Computed values

HSE06 run on PbCu2O2 [C2/c, monoclinic], temperature: 300 finished: lattice thermal conductivity along c at 300 K by the Boltzmann equation in HSE06 = 3.00 W/(m K)
HSE06 run on Cs2RbCa2VMo2O12 [C2/c], temperature: 300 finished: lattice thermal conductivity along c at 300 K by the Boltzmann equation in HSE06 = 0.72 W/(m K)
HSE06 run on Al2CS [I-42d, tetragonal], temperature: 300 finished: lattice thermal conductivity along c at 300 K by the Boltzmann equation in HSE06 = 67.26 W/(m K)
HSE06 run on Mg3MoN4 [P-43m, cubic], temperature: 300 finished: lattice thermal conductivity along c at 300 K by the Boltzmann equation in HSE06 = 46.44 W/(m K)
HSE06 run on Si3P2 [C2/m, monoclinic], temperature: 300 finished: lattice thermal conductivity along c at 300 K by the Boltzmann equation in HSE06 = 31.01 W/(m K)
HSE06 run on zircon-type lutetium orthovanadate [I4_1/amd, tetragonal], temperature: 300 finished: lattice thermal conductivity along c at 300 K by the Boltzmann equation in HSE06 = 7.22 W/(m K) [experimental value: thermal conductivity = 8 W/(m K) (single crystal, along c, undoped, approximate literature average)]
HSE06 run on Sc2PdB3C3Bi [R3], temperature: 300 finished: lattice thermal conductivity along c at 300 K by the Boltzmann equation in HSE06 = 3.30 W/(m K)
HSE06 run on tungsten(VI) oxide [P-3c1, trigonal], temperature: 300 finished: lattice thermal conductivity along c at 300 K by the Boltzmann equation in HSE06 = 8.57 W/(m K)
HSE06 run on Lu4Ti3O12 [P1], temperature: 300 finished: lattice thermal conductivity along c at 300 K by the Boltzmann equation in HSE06 = 3.92 W/(m K)
HSE06 run on NbBO4 [I4_1/amd, tetragonal], temperature: 300 finished: lattice thermal conductivity along c at 300 K by the Boltzmann equation in HSE06 = 49.45 W/(m K)
HSE06 run on HfSnO4 [Cmmm, orthorhombic], temperature: 300 finished: lattice thermal conductivity along c at 300 K by the Boltzmann equation in HSE06 = 48.54 W/(m K)
HSE06 run on NaTaO2 [P6_3/mmc, hexagonal], temperature: 300 finished: lattice thermal conductivity along c at 300 K by the Boltzmann equation in HSE06 = 6.72 W/(m K)
HSE06 run on Be2BPN4 [I-4, tetragonal], temperature: 300 finished: lattice thermal conductivity along c at 300 K by the Boltzmann equation in HSE06 = 314.64 W/(m K)
HSE06 run on Cu3GeTa3O11 [R-3c, rhombohedral], temperature: 300 finished: lattice thermal conductivity along c at 300 K by the Boltzmann equation in HSE06 = 2.85 W/(m K)
HSE06 run on Mo2O3(PO4)2 [Fmm2, orthorhombic], temperature: 300 finished: lattice thermal conductivity along c at 300 K by the Boltzmann equation in HSE06 = 1.67 W/(m K)
HSE06 run on Ga4Al3Ge14P7 [Pmm2, orthorhombic], temperature: 300 finished: lattice thermal conductivity along c at 300 K by the Boltzmann equation in HSE06 = 24.80 W/(m K), rise in the lattice thermal conductivity in HSE06 at 300 K with one isotope of each element = 7.1 %
HSE06 run on Be2PN3 [Cmc21], temperature: 300 finished: lattice thermal conductivity along c at 300 K by the Boltzmann equation in HSE06 = 143.72 W/(m K)
HSE06 run on ilmenite-type calcium stannate, temperature: 300 finished: lattice thermal conductivity along c at 300 K by the Boltzmann equation in HSE06 = 8.73 W/(m K) [experimental value: CaSnO3 (Pnma): thermal conductivity = 0.0327 W/(cm K) (318.7 K, specimen density 5.08 g/cm3, 0.57% water absorption)]
HSE06 run on Li5TaO5 [C2/m, monoclinic], temperature: 300, grain: 20 finished: lattice thermal conductivity along c at 300 K by the Boltzmann equation in HSE06 = 3.38 W/(m K)
HSE06 run on chalcopyrite NaPN2, temperature: 300 finished: lattice thermal conductivity along c at 300 K by the Boltzmann equation in HSE06 = 14.64 W/(m K)
HSE06 run on willemite-type zinc germanate, temperature: 300 finished: lattice thermal conductivity along c at 300 K by the Boltzmann equation in HSE06 = 10.08 W/(m K)
HSE06 run on zircon-type scandium vanadate, temperature: 300 finished: lattice thermal conductivity along c at 300 K by the Boltzmann equation in HSE06 = 3.52 W/(m K)
HSE06 run on Hf2ZrO3 [P-62m], temperature: 300 finished: lattice thermal conductivity along c at 300 K by the Boltzmann equation in HSE06 = 30.84 W/(m K)
HSE06 run on BaSrScGaO5 [Cc, monoclinic], temperature: 300 finished: lattice thermal conductivity along c at 300 K by the Boltzmann equation in HSE06 = 2.70 W/(m K)
HSE06 run on delafossite YCuO2 [R-3m, rhombohedral], temperature: 300 finished: lattice thermal conductivity along c at 300 K by the Boltzmann equation in HSE06 = 36.98 W/(m K)
HSE06 run on Ge3P5 [C2/m, monoclinic], temperature: 300 finished: lattice thermal conductivity along c at 300 K by the Boltzmann equation in HSE06 = 3.64 W/(m K)
HSE06 run on MgSc2O4 [Fd-3m, cubic], temperature: 300 finished: lattice thermal conductivity along c at 300 K by the Boltzmann equation in HSE06 = 23.13 W/(m K)
HSE06 run on ZnAl2GeN4 [Pmn21], temperature: 300 finished: lattice thermal conductivity along c at 300 K by the Boltzmann equation in HSE06 = 76.31 W/(m K)
HSE06 run on Tl2Ag2HgZn3As4Se12 [C2, monoclinic], temperature: 300 finished: lattice thermal conductivity along c at 300 K by the Boltzmann equation in HSE06 = 0.25 W/(m K)
HSE06 run on β-vanadyl phosphate [Pnma, orthorhombic], temperature: 300 finished: lattice thermal conductivity along c at 300 K by the Boltzmann equation in HSE06 = 2.55 W/(m K)
HSE06 run on HoNb3O6 [P6_322, hexagonal], temperature: 300 finished: lattice thermal conductivity along c at 300 K by the Boltzmann equation in HSE06 = 10.90 W/(m K)
HSE06 run on rock-salt CaO [Fm-3m], temperature: 300 finished: lattice thermal conductivity along c at 300 K by the Boltzmann equation in HSE06 = 25.44 W/(m K) [experimental value: thermal conductivity = 13.9 W/(m K) (ceramic, pore-free)]